- intermetallic Y₂PtAg (P4/mmm, tetragonal): GGA-PBEsol compression modulus 94 GPa
- A15 AlMo₃, Pd_Al, site fraction 1/8: r²SCAN substitutional energy 1.6 eV
- HfSi2, (0001) film, about 11 Å thick, with Zr for the outermost Hf: GGA-PBEsol average nearest-neighbor distance ⟨dNN⟩ 2.596 Å, vertical distance between the top and bottom atoms 9.179 Å, shortest interatomic distance between a substituted site and the remainder of the film 2.728 Å
- SrPdMnGe₂ (strontium palladium manganese germanide) (I4̄m2, tetragonal), (100) surface plane, 8.5 Å slab: r²SCAN magnetization M 0.7 Bohr magnetons per atom
- KMgCuSe₂ (potassium magnesium copper selenide) (P2/c, monoclinic): PET-OMat-S (machine-learned potential) ΔEf -0.9 eV per atom
- HgCdZn₃SeTe₄ (Pm, monoclinic): GGA-PBEsol theoretical density 6.263 g/cc, average nearest-neighbor distance ⟨dNN⟩ 2.619 Å, lattice constant a 7.536 Å, lattice parameter b 4.348 Å, c lattice constant 17.96 Å, ∠(a, c) of the conventional cell 98.15 deg
- CuCa₃N₂O (P4/mmm, tetragonal): r²SCAN calculated bandgap energy 0.0 eV
- intermetallic Sc₆AlSn (P4/mmm, tetragonal): r²SCAN lattice constant a 4.467 Å, c lattice constant 8.942 Å